Simulation summary

We ran one-shot HSE06 on r2SCAN+rVV10 orbitals and geometries on an unsupported ultrathin film of rutile-phase TiO2 (P42/mnm) consisting of 6 cation planes parallel to (100) (2×2 cell, with 1 NH3 taken up on each face per 54 Å² cell) (remark: not checked against measurements; these methods wrongly put other TiO2 phases below rutile) and found that its relative energy (bulk P42/mnm rutile plus free NH3 at 0 K taken as zero) is 120.2 meV per cation.